Calculated properties

With r²SCAN+rVV10, we obtain for a shorted capacitor of tetragonal (P4mm) BaTiO3 (001) on SrO-ended SrRuO3(001) and under TiN(001) (17 cation planes thick, ending in TiO2, cubic perovskite SrRuO3 and rock-salt TiN strained to fit the film, abrupt single-domain model, polarized away from the top interface, reached by spontaneous reversal from the opposite polarity, at the interface that the polarization points toward) (remark: not checked against measurements; the top electrode is strained by up to 6.1%) a distance from the film's outermost cations to the electrode's first plane of 1.87 Å, a buckling of the electrode's first plane of 0.13 Å, a Bader charge of the nearer half of the electrode of 0.17 e/nm², a mean Bader charge of the film's outermost O of -1.32 e and a greatest height of the film's O beyond its outermost cations of -0.11 Å.

Calculations on the Pt(111)/Pca2_1-Hf₀.₅Zr₀.₅O₂(111)/Pt(111) junction in short circuit (6 cation planes thick, ordered alloy, fcc Pt strained to fit the film, abrupt single-domain model, polarization counted from cubic fluorite, with Si in place of all the outermost cations at its top interface, polarized away from the top interface, at the interface that the polarization points toward) with r²SCAN+rVV10 (remark: not checked against measurements; an electrode reconstructed; the film became distorted at an interface) yield a distance from the film's outermost cations to the electrode's first plane of 2.81 Å, a buckling of the electrode's first plane of 0.27 Å, a Bader charge of the nearer half of the electrode of -1.21 e/nm², a mean Bader charge of the film's outermost O of -1.23 e and a greatest height of the film's O beyond its outermost cations of 0.86 Å.